Simulation summary

- gaseous Co(EtCp)F, name: (ethylcyclopentadienyl)fluorocobalt: ωB97M-V//ωB97X-D3(BJ) Co(3d) character of the attached electron's orbital at the anion's equilibrium geometry 92 %, C(2p) character of the attached electron's orbital at the anion's equilibrium geometry 6 %, √⟨r²⟩ of the excess-electron orbital at the anion's equilibrium structure 1.0 Å